Calculated properties

Our DFT code (PBEsol) run on 20 nm of silicon doped with phosphorus to 1×10²¹ cm⁻³ over a background boron concentration of 1×10¹⁸ cm⁻³ following a 0.007 s anneal at 1250 °C finished: sheet resistance = 187 Ω/sq, active dopant at the surface = 42.6 10¹⁹ cm⁻³
VASP (r²SCAN) with the Fermi model run on 20 nm Si with [P] = 4×10¹⁹ cm⁻³ on a background of [Ga] = 1×10¹⁸ cm⁻³ (anneal: 1200 °C, 0.008 s) finished: sheet resistance = 1030 Ω/sq, active dopant at the surface = 4.00 10¹⁹ cm⁻³